DFT results

tetragonal TiV₅Sn₂ (P-4m2, No. 115), Al substituting for Sn (Al(Sn)), substitution level 1/8; HSE06 hybrid DFT; substitutional energy -0.21 eV